DFT results

pair of bare Ru(0001) and, as its reference, amorphous SiO2 with 4.1 OH/nm², initial uptake of bis(diethylamino)silane after the inhibitor aniline (100 Pa; a full layer wherever it stays), precursor pressure of 10 Pa; transition-state theory on optB88-vdW//r2SCAN+rVV10 (no better than guessing on published processes) (remark: r2SCAN+rVV10 missed its lab check on sticking probabilities; first steps on ideal surfaces, not a film's selectivity; one patch of a glass that a learned potential made; the reference surface relaxed to a lower form; the slab has a lower form; this approach missed its lab check on selectivity; uptake on Ru(0001) may be too high); log10 of the uptake rate ratio of Ru(0001) to SiO2 at 150 °C 0.0; log10 of the uptake rate ratio of Ru(0001) to SiO2 at 250 °C 0.0; log10 of the uptake rate ratio of Ru(0001) to SiO2 at 350 °C 0.3